Calculated properties

At the r2SCAN level, TiTaSi2Sb2 in P4mm shows an elastic tensor component C11 of 240 GPa, an elastic tensor component C12 of 77.2 GPa, an elastic tensor component C13 of 74.6 GPa, an elastic tensor component C33 of 247 GPa, an elastic tensor component C44 of 114 GPa and an elastic tensor component C66 of 129 GPa.
At the r2SCAN level, Pr2ZrS5 in Pnma shows a splitting of the top two valence bands of 0.26 eV.
At the HSE06 level, RuO(PO4) in C2/c shows a calculated electronic band gap of 1.81 eV.
According to r2SCAN + spin-orbit coupling, CaPb(BO3)2 in R-3 has a r²SCAN energy gap with spin-orbit interaction of 2.59 eV.
According to r2SCAN, SrPt2SnSb in P21/m has a density of electronic states at εF of 0.41 per eV per atom.
At the r2SCAN level, the V-Mn compound VMn in Pm-3m shows a shear modulus μ of 82.6 GPa, an E of 189 GPa, a Poisson's ratio ν of 0.15, a ρ of 6.68 g/cc, a modulus of hydrostatic compression of 89.4 GPa and a universal anisotropy of 0.00.
According to r2SCAN, the Ag-Zn-Ga compound Ag4Zn3Ga in P4/mmm has an avg. Bader vol. (Ag) of 17.9 Å^3, an avg. Bader vol. (Zn) of 13.2 Å^3 and an avg. Bader vol. (Ga) of 15.9 Å^3.
According to r2SCAN, Hf4C2BiSb in P-6m2 has an energy width ΔE of the hyperbolic window of 0.00 eV and a mean interband ε″ (800–2500 nm) of 29.